At the SCAN level, ScAu<sub>4</sub>Al (F-43m) (remark: doubtful: it includes the strain energy of another functional's geometry) shows a formation energy of -0.3 eV/atom.
According to HSE06, VMo<sub>2</sub> (Cmcm) (remark: doubtful: it includes the strain energy of another functional's geometry) has a formation energy of -0.1 eV/atom.
At the SCAN level, MgAl<sub>2</sub>Se<sub>4</sub> (Fd-3m) (remark: doubtful: it includes the strain energy of another functional's geometry) shows a formation energy of -1.1 eV/atom.
At the PET-OMat-S (machine-learned potential) level, TaNb<sub>2</sub>S<sub>2</sub>Se<sub>4</sub> (P3m1) (remark: doubtful: it includes the strain energy of another functional's geometry) shows a formation energy of -0.9 eV/atom.
At the r2SCAN+rVV10 level, LiMgInO<sub>3</sub> (Imm2) (remark: doubtful: it includes the strain energy of another functional's geometry) shows a formation energy of -2.4 eV/atom.
At the LDA level, CdInPS (R3m) shows a formation energy of -0.4 eV/atom.
At the LDA level, ZrTi2O6 (Cm) (remark: doubtful: it includes the strain energy of another functional's geometry) shows a formation energy of -3.5 eV/atom.
At the HSE06 level, AuZnGe (F-43m) shows a formation energy of -0.1 eV/atom.
At the r2SCAN level, BeCd<sub>4</sub>S<sub>2</sub>Se<sub>3</sub> (Imm2) shows a formation energy of -0.8 eV/atom.
According to PBEsol, Mg2HfO4 (Imma) has a formation energy of -3.0 eV/atom.
According to PBEsol, InGaPSb (Pmm2) has a formation energy of -0.1 eV/atom.
At the BLYP level, TiPH (F-43m) shows a formation energy of -0.2 eV/atom.
According to PET-OMat-S+D3(BJ) (machine-learned potential), Rb3LuBr4Cl2 (P-1) has a formation energy of -2.2 eV/atom.
According to HSE06+D3(BJ), HfTa<sub>2</sub>S<sub>5</sub>Se (P3m1) has a formation energy of -1.4 eV/atom.
At the LAK level, MgLaNi<sub>2</sub>Ge<sub>2</sub> (P-3m1) shows a formation energy of -0.6 eV/atom.
According to HSE06, Ca<sub>2</sub>AlSn<sub>3</sub>Ge<sub>4</sub> (Cm) has a formation energy of -0.2 eV/atom.